DFT results

According to r2SCAN, AgGaGeS4 (space group I-4, no. 82) has a C16 of -1.1 GPa.

At the r2SCAN level, Rb2NaMgF6 (space group Fm-3m, no. 225) shows a F atomic magnetic moment μ(F) of 0.16 μB.